DFT results

| Crystal | Space group | System | Method | Remark | Result |
|---|---|---|---|---|---|
| monoclinic hafnium dioxide | P2₁/c, no. 14 | Ta_Hf, net spin 1 μB at charge 0 and 2 μB at charge -1 | DD-r2SCAN | such barriers missed their lab check, and real ones can be far lower | Marcus-theory energy barrier to electron capture, initial charge 0 0.00 eV |
| aluminium nitride (AlN) | - | Cᵢ, net spin 0 μB at charge +2 and 1 μB at charge +1, in a metastable form at charge +2 | hybrid DFT (HSE06) | the carrier changes its orbital on the way; one vibration describes it poorly; such barriers missed their lab check, and real ones can be far lower | Marcus barrier height for hole trapping at the defect with charge +1 0.08 eV |
| α-quartz SiO2 | P3221 | Ir on Si's site, net spin 2 μB at charge -1 and 1 μB at charge -2 | hybrid DFT (HSE06) | such barriers missed their lab check, and real ones can be far lower | Marcus-theory energy barrier to electron capture, initial charge -1 0.01 eV |
| 4H-carborundum | - | Coᵢ, net spin 2 μB at charge +1 and 1 μB at charge 0, in a metastable form at charge +1 | DD-r2SCAN | one charge is never the lowest (negative U); such barriers missed their lab check, and real ones can be far lower | Marcus-theory energy barrier to electron capture, initial charge +1 0.97 eV; Marcus barrier height for hole trapping at the defect with charge 0 0.88 eV |
| diamond-cubic Ge | Fd-3m | Cr on Ge's site, net spin 2 μB at charge 0 and 3 μB at charge -1 | hybrid DFT (HSE06) | may be a broken-symmetry spin state; the carrier changes its orbital on the way; such barriers missed their lab check, and real ones can be far lower | Marcus-theory energy barrier to electron capture, initial charge 0 0.19 eV; Marcus barrier height for hole trapping at the defect with charge -1 0.10 eV |
| elemental silicon (Si) | - | Au_Si, net spin 2 μB at charge +1 and 1 μB at charge 0 | DFT (r2SCAN) | the spin is unsure; a lower electronic state was found; such barriers missed their lab check, and real ones can be far lower | Marcus barrier height for hole trapping at the defect with charge 0 0.01 eV |
| β-trisilicon tetranitride | - | Ge_Si, net spin 1 μB at charge -1 and 0 μB at charge -2 | hybrid DFT (HSE06) | one charge is never the lowest (negative U); it has rearranged away from the named sites; other motions may carry the capture; one vibration describes it poorly; such barriers missed their lab check, and real ones can be far lower | Marcus barrier height for hole trapping at the defect with charge -2 0.28 eV |
| gallium(III) phosphide (GaP) | - | Ru_Ga, net spin 1 μB at charge 0 and 2 μB at charge -1 | DD-r2SCAN | the spin is unsure; such barriers missed their lab check, and real ones can be far lower | Marcus-theory energy barrier to electron capture, initial charge 0 0.78 eV; Marcus barrier height for hole trapping at the defect with charge -1 2.03 eV |
| beta-Ga2O3 | C2/m | vacancy of Ga, on the Ga site with 4 O neighbours at a mean 1.84 Å, net spin 2 μB at charge -1 and 1 μB at charge -2, in a metastable form at charge -2 | hybrid DFT (HSE06) | one charge is never the lowest (negative U); the carrier changes its orbital on the way; such barriers missed their lab check, and real ones can be far lower | Marcus-theory energy barrier to electron capture, initial charge -1 0.12 eV |
| bixbyite indium sesquioxide | Ia3̄, no. 206 | S_O, net spin 1 μB at charge +1 and 0 μB at charge 0 | HISS | one charge is never the lowest (negative U); the host also self-traps holes; such barriers missed their lab check, and real ones can be far lower | Marcus barrier height for hole trapping at the defect with charge 0 0.00 eV |
| zinc blende SiGe | F4̄3m, no. 216 | B_Si-V_Ge complex, an ordered alloy, net spin 0 μB at charge -1 and 1 μB at charge -2 | HISS | the same atoms are lower as another defect; the spin is unsure; a lower electronic state was found; the pair isn't bound at some charges; other motions may carry the capture; such barriers missed their lab check, and real ones can be far lower | Marcus barrier height for hole trapping at the defect with charge -2 0.90 eV |
| hafnium zirconate (HfZrO₄) | Pc, no. 7 | Pt_Hf, net spin 1 μB at charge -1 and 0 μB at charge -2, in a metastable form at charge -1 | DFT (r2SCAN) | the host also self-traps holes; such barriers missed their lab check, and real ones can be far lower | Marcus barrier height for hole trapping at the defect with charge -2 0.03 eV |
| wurtzite ZnO | P63mc | vacancy of O next to a vacancy of O, net spin 1 μB at charge +3 and 0 μB at charge +2 | hybrid DFT (HSE06) | one charge is never the lowest (negative U); the pair isn't bound at some charges; such barriers missed their lab check, and real ones can be far lower | Marcus-theory energy barrier to electron capture, initial charge +3 0.30 eV; classical barrier for hole capture at charge state +2 (configuration-coordinate diagram) 0.10 eV; Marcus barrier height for hole trapping at the defect with charge +2 0.09 eV |
| baddeleyite (zirconium oxide) | - | Fᵢ, net spin 2 μB at charge +1 and 1 μB at charge 0, in a metastable form at charge +1 | DD-r2SCAN | the same atoms are lower as another defect; the carrier changes its orbital on the way; the host also self-traps holes; such barriers missed their lab check, and real ones can be far lower | Marcus barrier height for hole trapping at the defect with charge 0 0.03 eV |
| corundum (aluminium oxide) | - | Os_Al, net spin 1 μB at charge -2 and 0 μB at charge -3 | DFT (r2SCAN) | one charge is never the lowest (negative U); the carrier changes its orbital on the way; one vibration describes it poorly; from an extrapolated curve; such barriers missed their lab check, and real ones can be far lower | Marcus-theory energy barrier to electron capture, initial charge -2 0.29 eV; Marcus barrier height for hole trapping at the defect with charge -3 1.11 eV |
| indium gallium zinc oxide (InGaZnO₄) | P2/m, no. 10 | Nᵢ, with its cations ordered, net spin 0 μB at charge +5 and 1 μB at charge +4 | DFT (r2SCAN) | one charge is never the lowest (negative U); an unsure charge correction; the carrier changes its orbital on the way; one charge would lose its carrier to a band; from an extrapolated curve; such barriers missed their lab check, and real ones can be far lower | Marcus-theory energy barrier to electron capture, initial charge +5 0.19 eV; Marcus barrier height for hole trapping at the defect with charge +4 0.79 eV |
| gallium(III) nitride (GaN) | - | As_Ga, net spin 1 μB at charge +1 and 0 μB at charge 0 | HISS | one charge is never the lowest (negative U); such barriers missed their lab check, and real ones can be far lower | Marcus-theory energy barrier to electron capture, initial charge +1 0.00 eV; Marcus barrier height for hole trapping at the defect with charge 0 0.44 eV |
| gallium(III) arsenide (GaAs) | - | Pt_Ga, net spin 0 μB at charge -1 and 1 μB at charge -2 | HISS | the spin is unsure; a lower electronic state was found; other motions may carry the capture; the carrier changes its orbital on the way; such barriers missed their lab check, and real ones can be far lower | Marcus barrier height for hole trapping at the defect with charge -2 1.13 eV |